We ran PBEsol on CsLi3Br4 (Pm-3m) and found that its mean atomic volume is 31.1 Å³/atom.
When GaGeSb2 (R-3m) is calculated with PET-OMat-S (machine-learned potential), the mean atomic volume is 24.6 Å³/atom.
When ordered In$_{0.5}$Al$_{0.5}$As$_{0.25}$Sb$_{0.75}$ (R3m) is calculated with HISS+SOC, the theoretical direct band gap is 0.389 eV.
We ran r2SCAN on ordered Ba$_{0.5}$Sr$_{0.25}$Ca$_{0.25}$S (P2/m) (+2.25% uniaxial strain along [100], other dimensions held) (remark: without LO-TO splitting) and found that its highest Γ-point phonon frequency is 246 cm-1.